{"compound": "CH2* + O* → CH* + OH* on Ir(100)", "method": "optB88-vdW//rev-vdW-DF2", "remark": "the same calculation in rev-vdW-DF2 missed its lab check; a lower minimum lies just before the saddle", "activation energy relative to the separately adsorbed reactants [eV]": 0.59}
{"compound": "AlHI2 adsorbed on Al/Cu-terminated θ-CuAl2 (101) slab", "method": "rev-vdW-DF2", "ΔE_ZPE,ads [eV]": 0.01, "sum of net atomic Bader charges over the adsorbate [e]": -0.22, "adsorption-induced work function change at a coverage of one adsorbate per 1.41 nm² [eV]": 0.12, "maximum harmonic vibrational wavenumber of the adsorbate [cm⁻¹]": 1855}
{"compound": "amorphous multicomponent oxide with In, Ga and Zn cations in a mole ratio of 10:1:1", "system": "In atom (bonded to 6 O; 3.84 Å from the defect) at an O vacancy with one H 3.1 Å away (charge -1; as H on metal; the missing O was bonded to 4 In; the metals nearest to the vacant site are In at 1.7 Å, In at 1.9 Å, In at 2.2 Å, In at 3.1 Å and In at 3.7 Å)", "method": "HSE06 on r2SCAN geometries", "remark": "such values missed their lab check, which had only other elements; a learned potential made the glass; it may ionize in a larger cell; metals trap two of the electrons, and in HSE06 such forms are almost never as stable as charge +1", "¹¹⁵In NQCC (C_Q) [MHz]": -145}
{"compound": "amorphous multicomponent oxide with In, Ga and Zn cations in a mole ratio of 2:1:3", "system": "Zn atom (bonded to 5 O; 2.62 Å from the defect) at interstitial H (charge +1; as a hydroxyl; nearest metals Ga at 2.4 Å, Zn at 2.6 Å, Zn at 2.7 Å, In at 2.7 Å and Ga at 3.0 Å)", "method": "HSE06 on r2SCAN geometries", "remark": "such values missed their lab check; a learned potential made the glass; the sign means little, as η is near 1", "⁶⁷Zn C_Q [MHz]": -22.2}
{"compound": "bare m-HfO2(001) with adsorbed CF4", "system": "molecular adsorption, coverage 0.95 nm⁻²", "method": "r2SCAN+rVV10", "remark": "the surface is metastable, as it has a lower form", "adsorbate charge state from Bader charge analysis (net charge, electron gain negative) [e]": -0.02, "vacuum level shift upon adsorption [eV]": -0.40}
{"compound": "SiH2Cl2* dissociation into SiHCl2* and H* on Si-terminated Mo3Si(110) with 14.8 preadsorbed F atoms per nm²", "system": "1.35 nm² surface supercell", "method": "optB88-vdW//rev-vdW-DF2", "remark": "the same calculation in rev-vdW-DF2 missed its lab check on clean surfaces' barriers; the layer has a lower arrangement that the search missed; the surface itself rearranges; counts from the reactant's rearranged layer; may include a further rebuilding of the surface; it binds differently on the clean surface", "ΔE_a,app (covered − clean), with gas-phase reference states [eV]": 2.41}
{"compound": "nickel disilicide", "space_group": "#225", "system": "point defect Ag_{Si}, rich limits from the elemental reference phases or the onset of spontaneous vacancy formation, neglecting secondary compound phases", "method": "RPBE on r2SCAN geometries", "remark": "not checked against measurements", "Ag impurity formation energy in the Ni-rich limit, referenced to bulk Ag [eV]": 0.05, "Ag impurity formation energy in the Si-rich limit, referenced to bulk Ag [eV]": 0.52}
{"compound": "(01-12) surface of α-AlF3 at its hexacoordinate site", "system": "reaction Al(OH)2* + F* → Al vacancy + AlF(OH)2(g) at a top Al atom (originally bonded to 6 F), surface unit cell of 1.92 nm²", "method": "ωB97M-V//r2SCAN+rVV10", "remark": "not checked against measurements", "ΔE_des of the etch product [eV]": 6.27}
{"compound": "purple plague", "space_group": "#225", "system": "point defect Ni_{Al}, rich limits from the elemental reference phases or the onset of spontaneous vacancy formation, neglecting secondary compound phases", "method": "optB86b-vdW on r2SCAN geometries", "remark": "not checked against measurements", "Ni impurity formation energy in the Au-rich limit, referenced to bulk Ni [eV]": 0.45, "Ni impurity formation energy in the Al-rich limit, referenced to bulk Ni [eV]": 1.11}
{"compound": "β-ZrF4 (-111) facet", "system": "reaction Zr(OCH3)3* + F* + Si(CH3)3(OCH3)(g) → Zr(OCH3)4* + SiF(CH3)3(g) at a top Zr atom (originally bonded to 6 F), surface unit cell of 1.80 nm²", "method": "RPBE//r2SCAN+rVV10", "remark": "not checked against measurements; a state may be metastable", "reaction energy for uptake of the ligand [eV]": 0.30}
{"compound": "gaseous Sn(dmae)2", "system": "name: bis(2-dimethylaminoethoxo)tin", "method": "ωB97M-V//ωB97X-D3(BJ)", "remark": "not checked against measurements; the ion is at best metastable", "adiabatic electron affinity (anion optimises to a rearranged structure) [eV]": -0.35, "anion VDE (rearranged anion structure) [eV]": 1.26}
{"compound": "clean amorphous Al2O3", "system": "C atom (in C5H7O2; bonded to O and 2 C; one of 2 alike) of reacted acetylacetone (enol) (split into C5H7O2 (on Al) and H (on O)), 0.90 nm⁻² coverage", "method": "PBEsol ΔSCF on r2SCAN+rVV10 geometries", "remark": "one small patch, and a learned potential made the glass; other products may be lower; less sure, as electrons probably drifted into a level that the hole pulls down", "binding energy E_b of the carbon 1s level with respect to the vacuum level of the surface without adsorbates (calibrated to one measured line) [eV]": 293.20}